Crystal & System & Method & Remark & Result \\
\hline
free-standing monolayer 1H-MoS$_2$ with three empty S columns encircling one ring and one adsorbed Re atom & - & r²SCAN+rVV10 & this method missed its lab check & saddle-point energy for permeation relative to the free atom -5.67 eV; relative energy of the pass-through transition state (zero: Re atom in its bulk) 2.29 eV; saddle-point energy for permeation through the sheet, relative to an adatom on the pristine sheet -3.98 eV \\
one Zr atom on free-standing single-layer 1H-MoS$_2$ with a lone substitutional Re on one Mo position & - & rev-vdW-DF2 on r²SCAN+rVV10 geometries & the same calculation in r2SCAN+rVV10 missed its lab check & saddle-point energy for permeation relative to the free atom -1.95 eV; saddle-point energy for permeation through the sheet, relative to an adatom on the pristine sheet 1.45 eV \\
single Fe atom on freestanding 1T-HfS$_2$ monolayer with two S vacancies at nearest sites on opposite faces & - & HSE06+rVV10 on r²SCAN+rVV10 geometries & the same calculation in r2SCAN+rVV10 missed its lab check & saddle-point energy for permeation relative to the free atom -1.74 eV; saddle-point energy for permeation through the sheet, relative to an adatom on the pristine sheet 0.94 eV \\
one F atom on free-standing monolayer h-BN with a four-atom hole (one N and its three neighbours) whose 6 rim atoms each carry one H & - & r²SCAN+rVV10 & not checked against measurements; roughly relaxed, and needn't be a minimum or a saddle & ΔE vs free atom at the neck of the widest channel -1.85 eV \\
one Cl atom on free-standing monolayer h-BN with a four-atom hole (one B and its three neighbours) & - & RPBE-D3(0) on r²SCAN+rVV10 geometries & r2SCAN+rVV10 missed the one such barrier measured; bonds of the sheet break open; partly strain, at r2SCAN+rVV10's lattice constant & saddle-point energy for passage through the sheet relative to the isolated atom -0.85 eV; transition-state energy for crossing the sheet vs. ½ Cl$_2$ 0.45 eV; penetration TS energy referenced to an adatom on the defect-free sheet -0.24 eV \\
one Ti atom adsorbed on 6% biaxially tensile-strained free-standing pristine monolayer 1H-MoS$_2$ & - & rev-vdW-DF2 on r²SCAN+rVV10 geometries & the same calculation in r2SCAN+rVV10 missed its lab check; may not be converged; the highest hop lies on one face, not in the crossing & saddle-point energy for permeation relative to the free atom -3.32 eV \\
one H atom on free-standing pristine monolayer 1H-MoS2 & - & rev-vdW-DF2 on r²SCAN+rVV10 geometries & r2SCAN+rVV10 missed the one such barrier measured; partly strain, at r2SCAN+rVV10's lattice constant & saddle-point energy for passage through the sheet relative to the isolated atom 0.12 eV; transition-state energy for crossing the sheet vs. ½ H$_2$ 2.54 eV \\
one S atom on free-standing monolayer h-BN, Stone–Wales defected & two-sided asymmetry of the relaxed defect, with one side defined as upper & rev-vdW-DF2 on r²SCAN+rVV10 geometries & r2SCAN+rVV10 missed the one such barrier measured; bonds of the sheet break open; new bonds form within the sheet; leaves out a step that changes one of the sheet's bonds; the atom heals the defect; partly strain, at r2SCAN+rVV10's lattice constant & saddle-point energy for passage through the sheet relative to the isolated atom -1.82 eV; penetration TS energy referenced to an adatom on the defect-free sheet -0.84 eV \\
one F atom on free-standing graphene with a trivacancy & - & RPBE-D3(0) on r²SCAN+rVV10 geometries & r2SCAN+rVV10 missed the one such barrier measured; partly strain, at r2SCAN+rVV10's lattice constant & saddle-point energy for passage through the sheet relative to the isolated atom -4.53 eV; transition-state energy for crossing the sheet vs. ½ F$_2$ -3.56 eV; penetration TS energy referenced to an adatom on the defect-free sheet -3.00 eV \\
one Br atom on free-standing monolayer h-BN with a four-atom hole (one N and its three neighbours) & - & r²SCAN+rVV10 & not checked against measurements; roughly relaxed, and needn't be a minimum or a saddle & ΔE vs free atom at the neck of the widest channel -1.28 eV \\
one Sr atom on free-standing monolayer 1T-HfS2 with one S vacancy in the upper face & - & r²SCAN+rVV10 & this method missed its lab check; the path didn't fully converge & saddle-point energy for permeation relative to the free atom -0.06 eV; relative energy of the pass-through transition state (zero: Sr atom in its bulk) 1.91 eV; saddle-point energy for permeation through the sheet, relative to an adatom on the pristine sheet 3.61 eV \\
lone rhenium adatom on suspended monolayer 1H-WS$_2$ with one oxygen dopant replacing an S atom of the upper face & - & HSE06+rVV10 on r²SCAN+rVV10 geometries & the same calculation in r2SCAN+rVV10 missed its lab check & saddle-point energy for permeation relative to the free atom 1.03 eV; saddle-point energy for permeation through the sheet, relative to an adatom on the pristine sheet 1.86 eV \\
one Si atom on a free-standing hexagonal BN monolayer with two adjacent atoms missing & - & r²SCAN+rVV10 & r2SCAN+rVV10 missed the one such barrier measured & saddle-point energy for passage through the sheet relative to the isolated atom -8.61 eV; penetration TS energy referenced to an adatom on the defect-free sheet -7.86 eV \\
one Cs atom on free-standing single-layer 1T-PtSe$_2$ with one Pt atom removed & - & RPBE on r²SCAN+rVV10 geometries & the same calculation in r2SCAN+rVV10 missed its lab check & saddle-point energy for permeation relative to the free atom 0.13 eV; saddle-point energy for permeation through the sheet, relative to an adatom on the pristine sheet 1.68 eV \\